Within HSE, the V_Te–V_Te complex in sphalerite ZnTe (remark: v_Te–v_Te can rearrange into a lower defect) is found to have a (+2/+4) transition level above the valence band of 0.16 eV, a (+2/+4) transition level below the conduction band of 2.08 eV, a (0/+2) transition level above the valence band of 1.06 eV and a (0/+2) transition level below the conduction band of 1.18 eV.
Within r²SCAN+rVV10, the (10-11) rhombohedral SrZrAs2 surface (No. 166) (a half layer of Sr termination above As) is found to have a work function φ of 3.1 eV.
Within r²SCAN+rVV10 with HSE06 band edges, Al on Be's site in alpha-BeI2 (Ibam) (in equilibrium with the phases into which the crystal would decompose) is found to have a formation energy (charge +1, Fermi level at VBM) of -1.35 eV, a formation energy (charge 0, Fermi level at VBM) of 1.58 eV and a formation energy (charge -1, Fermi level at VBM) of 4.72 eV.
V_Ge in diopside-type CaMgGe2O6 was studied in r²SCAN with HSE06 band edges, where its PL band width W(300 K) for hole capture by the -1 state equals 0.74 eV.